Calculated properties

Ca3N2 in R-3c, (10-10) surface, 3.5 Å film by PBEsol => ionization potential (IP) 2.24 eV
orthorhombic Ta3NbC2N2 in No. 25 by r2SCAN => DOS near EF (about ±0.4 eV) 0.485 states/eV per atom
tetragonal SrTiO3, Ce(Sr), site fraction 1/8 by PBEsol (remark: doubtful) => total spin magnetic moment of the cell 0.493 μB, maximum atom-resolved spin moment 0.756 μB
HfTiPt2Se8, Al substituting for Pt (site 1 of 2) in a sheet, 1 in 4 by HSE06 (remark: doubtful) => WF 5.93 eV
(100)-oriented monoclinic RbKSb2S4 surface in No. 5, 7.6 Å slab by PBEsol => conduction band minimum below the vacuum level 2.48 eV
(100)-oriented orthorhombic SrAs surface in No. 71, 13.7 Å slab by r2SCAN => E_surf 0.70 J/m²
monoclinic CoCl3 in No. 12, freestanding sheet, thickness 1 layer by HISS (remark: doubtful) => effective mass of electrons 2.88 mₑ
CaV3Sb4 in Fmmm by PBEsol+DMFT => largest screened d-shell local moment in the paramagnetic phase 0.590 μB, maximum instantaneous local moment of a d shell 2.006 μB
NaVF4 in P21/c, (001) surface, 7.3 Å film by HSE06 => mean NN distance 1.940 Å, film thickness measured between the outermost atomic centers 6.545 Å, minimum interatomic distance 1.830 Å
(110)-oriented cubic HfPdCuIn surface in No. 216, 11.3 Å slab by r2SCAN => WF 4.31 eV
tetragonal Ge2Si5C in No. 82 by PET-MAD-S 1.6 (machine-learned potential) => volume 17.6 Å3/atom
hexagonal Ni3ZnSi2 in No. 191 by optB88-vdW => DOS near EF (about ±0.4 eV) 0.417 states/eV per atom
LuPd2Si in Pnma by PBEsol => DOS near EF (about ±0.4 eV) 0.382 states/eV per atom
KCaBrI2 in P21/m, (100) surface, 17.5 Å film by r2SCAN => E_surf 0.18 J/m²
Cu2Sb2SeSTe2 in P2/m by r2SCAN+D3(BJ) (remark: doubtful: it includes the strain energy of another functional's geometry) => formation energy referenced to the R-3m phases of CuSbSeTe and CuSbSTe -0.111 meV/atom
ScAlO3 perovskite in Pnma, Pb substituting for Sc, 1 in 8 by LDA => computed widest band gap in the vicinity of the Fermi level 2.472 eV, computed E_gap (HOMO-LUMO) 0.000 eV
(001)-oriented orthorhombic VB surface in No. 62, 8.5 Å slab by LDA (remark: doubtful: it includes the strain energy of another functional's geometry) => E_surf 4.56 J/m²
(100)-oriented tetragonal SrCaTe4 surface in No. 125, 6.8 Å slab by LDA => ionization potential (IP) 5.40 eV
tetragonal Ti3Sn in No. 139 by HSE06 (remark: doubtful: it includes the strain energy of another functional's geometry) => formation enthalpy -0.31 eV per atom
tetragonal Ag5InSn in No. 123, v(Sn)[0], 28-atom cell, chemical potentials of the pure elements by LDA (remark: doubtful: it includes the strain energy of another functional's geometry) => ΔEf 1.90 eV
Y2VO5 in C2/c, W substituting for Y (6-fold site), 1 in 8 by HISS (remark: doubtful) => computed widest band gap in the vicinity of the Fermi level 1.597 eV
(001)-oriented monoclinic GaVO4 surface in No. 12, 12.4 Å slab by HSE06 => E_surf 0.27 J/m²
monoclinic Cs2Tl3Br5 in No. 12, Pb(Tl) (6-fold site), site fraction 1/9 by PBEsol => substitution energy E_sub 1.39 eV
(11-20)-oriented mitrofanovite Pt3Te4 surface, 8.0 Å slab by MS-B86bl (remark: doubtful: it includes the strain energy of another functional's geometry) => E_surf 0.79 J/m²
epsilon-TiO, Cr(Ti) (3-fold site), site fraction 1/18 by HSE06 => substitution energy E_sub 2.93 eV
tetragonal Ag2GaBO4 in No. 82, Cd(Ga), site fraction 1/5 by r2SCAN => a 4.878 Å, unit-cell edge length c 7.701 Å, average of the 4 shortest interatomic distances from the doping site 2.153 Å, atomic volume change ΔΩ/Ω0 1.904 %
tetragonal HfZr5Au2N2 in No. 139 by r2SCAN => elastic Debye temperature θD 369.5 K
cubic SrIrSi in No. 198 by PBEsol => DOS near EF (about ±0.4 eV) 0.592 states/eV per atom
RbNaHg2Br6 in R-3 by MACE-MPA-0 (machine-learned potential) => volume 39.5 Å3/atom
CuInTe2 in I-42d by evGW0@r2SCAN => computed widest band gap in the vicinity of the Fermi level 0.509 eV, computed E_gap (HOMO-LUMO) 0.509 eV [expt.: band gap = 0.96 eV]
Cd5HgSe3Te3 in P3m1, P substituting for Se (site 1 of 3), 1 in 9 by r2SCAN => substitution energy E_sub 2.07 eV
rhombohedral Nb6C3N in No. 146, P(C) (site 1 of 3), site fraction 1/12 by PET-MAD-S 1.6 (machine-learned potential) => substitution energy E_sub 1.02 eV